Calculated properties

AlLa4LiO8 in Cmmm was studied in r2SCAN meta-GGA, where its V/N equals 12.9 A^3/atom.
Hf7Rh2B10 in Cmmm was studied in r2SCAN meta-GGA, where its V/N equals 11.4 A^3/atom.